Computed values

We ran PBEsol on HSE06 geometries on substitutional silver on the gallium site in monoclinic Ga2O3 (charge -1, spin 1/2, on the Ga site with 6 O at a mean 2.00 Å, about C1 symmetry, nucleus: Ga with 6 O at 1.90 to 2.09 Å, 3.08 Å from the atom with the most spin) (remark: the isotropic part lacks core polarization) and found that its ⁶⁹Ga isotropic hyperfine coupling is -12.6 MHz and its ⁶⁹Ga anisotropic hyperfine parameter b (A∥ = a + 2b) is 0.29 MHz.
We ran DD-PBE0 on HSE06 geometries on Ca on Ga's site next to Mn on Ga's site in wurtzite GaN in P63mc (charge +1, spin 1, about Cs symmetry, nucleus: Ga with 4 N at 1.91 to 2.02 Å, 3.25 Å from the atom with the most spin, mean of 2 alike) (remark: the isotropic part lacks core polarization) and found that its ⁶⁹Ga isotropic hyperfine coupling is 22.3 MHz and its ⁶⁹Ga anisotropic hyperfine parameter b (A∥ = a + 2b) is 2.31 MHz.